Within r²SCAN+rVV10 shifted to the HSE06 gap, RbScIn2Br6 in R-3 is found to have an onset of direct absorption at 1 per μm of 3.69 eV, a calculated onset above band gap of 0.06 eV, an onset of direct absorption at 10 per μm of 3.80 eV, a direct absorption at 589 nm of 0.00 per μm and an efficiency of an ideal solar cell 0.5 μm thick by direct absorption of 0.6 %.